Q: What does DFT-r2SCAN give for Ti8Co15Si8 [F-43m]?
A: The ρ is 6.74 g/cm3, the E_hull (compound itself excluded from the hull) is 16 meV/atom, the cohesive energy is 5.38 eV/atom and the density of states at the Fermi energy is 0.29 per eV per atom.

Q: What does DFT-r2SCAN give for TlAgMgHgS4 [I-4]?
A: The ρ is 5.53 g/cm3, the E_hull (compound itself excluded from the hull) is 29 meV/atom and the cohesive energy is 2.93 eV/atom.

Task: estimate the DFT-r2SCAN result for Ni16Ag3Sn3As7 [R3m].
Answer: ρ 9.12 g/cm3, E_hull (compound itself excluded from the hull) 140 meV/atom, cohesive energy 3.99 eV/atom and density of states at the Fermi energy 0.48 per eV per atom

Q: What does r²SCAN+rVV10 give for CdCON2H4Cl2 [P-1]?
A: The ρ is 2.88 g/cm3, the E_hull (compound itself excluded from the hull) is 11 meV/atom and the cohesive energy is 3.86 eV/atom.